PBEsol on HSE06 geometries run on 4H-silicon carbide, Be incorporated on the Si sublattice paired with Ti incorporated on the Si sublattice, 4H polytype, charge 0, spin 1, on the hexagonal site of Si and the quasi-cubic site of Si, about Cs symmetry, nucleus: Si with 4 C at 1.86 to 1.90 Å, 1.86 Å from the atom with the most spin, mean of 2 alike (remark: the isotropic part lacks core polarization) finished: isotropic part of the ²⁹Si hyperfine tensor = 8.21 MHz, anisotropic ²⁹Si hyperfine constant b (A∥ = a + 2b) = 0.13 MHz
transition-state theory on HSE06-D3(BJ)//r2SCAN+rVV10 with a ωB97M-V cluster correction run on OH-terminated α-cristobalite SiO₂(101) with 4.9 OH nm⁻² as single silanols, reaction O-SnBr3* + H2O → O-SnBr2(OH)* + HBr (co-reactant's ligand exchange; following O-H* + SnBr4 → O-SnBr3* + HBr; the grafted Sn is bonded to one O of the surface), simulation box cross-sectional area: 1.63 nm2 (remark: r2SCAN+rVV10 missed its lab check on barriers; the products lie above the transition state) finished: log10 of the barrier-crossing rate in s⁻¹ per vacant site from the gas phase at 200 °C and 1 Torr = -2.5, log10 of the barrier-crossing rate in s⁻¹ per vacant site from the gas phase at 300 °C and 1 Torr = -2.0, log10 of the barrier-crossing rate in s⁻¹ per vacant site from the gas phase at 400 °C and 1 Torr = -1.6, log10 surface reaction rate constant (s⁻¹, from the adsorbed state, 100 °C) = -3.3, log10 surface reaction rate constant (s⁻¹, from the adsorbed state, 200 °C) = -0.1, log10 surface reaction rate constant (s⁻¹, from the adsorbed state, 300 °C) = 2.0
PBE0-D3(BJ)/SMD//B3LYP-D4 run on the aqueous reaction Cl2 + Si2H6 → SiH3Cl + SiH3Cl, undissociated molecules at 1 mol/L in pure water, no explicit solvent (remark: checked against only a few measurements) finished: reaction Gibbs energy ΔrG at 25 °C = -344.1 kJ/mol
ωB97M-V/SMD//B3LYP-D4 run on the second transition state in the aqueous oxidation of the Ge-Ge bond of GeH2(OH)-GeH3 (a cluster model of germanium) by peracetic acid with HF, 3 further explicit waters, etchant at 1 mol/L, its parts already together, multistep oxidation; at this point: Ge-O forms, Ge-Ge breaks, O-O breaks and 2 H transfers (remark: probably too high, as this functional overestimates saddles with a long O-O bond) finished: Ge-Ge WBO (bond to leaving group) = 0.68, central Ge atomic charge (IAO) = 0.79 e, IAO atomic charge on the departing Ge atom = 0.34 e
HSE06 on r2SCAN geometries run on amorphous In-Zn oxide (In:Zn = 5:1), In atom (bonded to 6 O; 3.81 Å from the defect) at interstitial H (charge -1; as H on metal; nearest metals In at 1.9 Å, In at 1.9 Å, In at 3.1 Å, In at 3.3 Å and Zn at 3.4 Å) (remark: such values missed their lab check, which had only other elements; a learned potential made the glass; usually not the lowest form at this charge) finished: ¹¹⁵In C_Q = 227 MHz
hybrid DFT (HSE06) run on α-Al2O3 [R-3c], C on O's site next to C on O's site, charge +1, spin 1/2, about C1 symmetry finished: spin population summed over all Al atoms = 0.25 electrons, spin population summed over all C atoms = 0.62 electrons, spin population summed over all O atoms = 0.13 electrons
DFT (r2SCAN) run on rhombohedral BTO [R3m, No. 160], Fe interstitial (remark: this charge state isn't settled) finished: QTAIM charge of the Fe atom with the defect in the -2 charge state = 0.61 e
RPBE-D3//r2SCAN+rVV10 run on W(NtBu)2(NMe2)2 adsorbed on bare bixbyite Y2O3(111), adsorbed without dissociation, 0.52/nm² (remark: not checked against measurements) finished: E_ads (negative for stable adsorption) = -2.09 eV
r2SCAN+rVV10 run on non-crystalline HfO₂, reaction Hf-O + H2S → Hf-SH + H-O of one molecule with one Hf-O bond, one scissile bond of 2.12 Å selected for a low-lying transition state, with 7 O around the target Hf and 3 Hf around the leaving O, whose other bonds are at 103° and 141° to it (remark: a learned potential made the glass; the attacked bond doesn't fully break) finished: calculated Γ-point electronic gap of the cell in the reaction's final state = 3.90 eV
DFT (r2SCAN) run on silicon carbodiimide nitride (Si₂CN₄) [Aea2, No. 41], Li incorporated on the C sublattice (remark: this charge state isn't settled) finished: Li–N nearest-neighbour bond length for charge 0 = 1.95 Å, distance of the Li atom from the lattice site, charge 0 = 2.13 Å, Li–N nearest-neighbour bond length for charge -2 = 1.84 Å, distance of the Li atom from the lattice site, charge -2 = 1.04 Å, Li–N nearest-neighbour bond length for charge -3 = 1.94 Å, distance of the Li atom from the lattice site, charge -3 = 0.87 Å
HSE06 ΔSCF on r2SCAN+rVV10 geometries run on bare, unpassivated (1̄11) surface of the monoclinic polymorph of ZrO₂, C atom (bonded to 3 H and Ga, and to Zr of the surface) of intact adsorbed GaMe3, 0.75 nm⁻² coverage (remark: not checked against measurements) finished: C 1s core-level shift relative to C bonded to 3 H and Ga in gas-phase GaMe3 = -1.02 eV
RPBE run on Mg_Si at the (113) twin boundary in C54 TiSi₂, boundary solute density of one atom per 0.72 nm², a, b and c assigned from shortest to longest axis (remark: not checked against measurements) finished: energy change on moving the solute from a substitutional site in bulk TiSi₂ to the most stable segregation site = -1.50 eV
DFT (r2SCAN) run on titanium silicon carbide (Ti₃SiC₂) [P6₃/mmc, No. 194], vacancy-assisted Nb migration, Si-site substitutional–vacancy pair, vacancy also on the Si site (remark: not checked against measurements; activation energies built on it missed their lab check) finished: in-plane migration barrier, (001) plane = 1.14 eV, maximum saddle-point energy of the dopant-moving jumps, with the lowest dopant–vacancy pair as zero = 1.14 eV
HSE06 on r2SCAN geometries run on amorphous In-Ga-O with In:Ga = 1:2, Ga atom (bonded to 5 O; 3.83 Å from the defect) at interstitial H (charge +1; as a hydroxyl; nearest metals Ga at 2.5 Å, In at 2.6 Å, Ga at 2.7 Å, Ga at 2.8 Å and In at 3.2 Å) (remark: such values missed their lab check; a learned potential made the glass) finished: ⁷¹Ga QCC (C_Q) = -13.4 MHz
RPBE ΔSCF on r2SCAN+rVV10 geometries run on pristine platinum (111) substrate, surface Pt atom (bonded to 9 Pt, and to Al of the adsorbate; 0.1 Å above the adsorbate-free surface's top heavy atom; one of 3 alike) beside reacted AlMe3 (split into CH3Al (on Pt) and 2 × CH3 (on Pt)), 0.94 nm⁻² coverage (remark: its lab check passed, but had no case like this; other products may be lower) finished: EB(Pt 4f7/2) (EF = 0, calibrated to one experimental line) = 71.06 eV, ΔBE(Pt 4f7/2) vs. the substrate peak = 0.00 eV
r2SCAN-D4/SMD//B3LYP-D4 run on H₃PO₄-mediated hydrolysis of the Si-O bond in the Si(CF₃)(OH)₂-OSiH₃ cluster (low-k film or silane monolayer model) in aqueous solution, 3 additional explicit water molecules, 1 M etchant, associative mechanism (remark: this method missed its lab check) finished: ΔG(separated reactants → adduct IM3) at 25 °C = 41.3 kJ/mol, ΔG(TS4) vs. separated reactants (Si–O cleavage, 25 °C) = 43.9 kJ/mol, Gibbs free energy change from the separated reactants to the product complex at 25 °C = 18.0 kJ/mol